compound; symmetry; case; functional; magnetic moment of Cd [μB]
Ni; Fm-3m; solute Cd on the (111) surface, unreconstructed, with the A step (close-packed, with a square microfacet), on the vicinal (557) surface with terraces 12.0 Å wide, one Cd per 7.3 Å of step, with Cd in place of a top-layer Ni atom in the terrace's middle; RPBE on rescaled PBEsol geometries; 0.0